First-principles data

| Compound | Space group | Theory | net spin moment [μB per atom] |
|---|---|---|---|
| Co3Cu2 | R-3m, #166 | r²SCAN | 1.06 |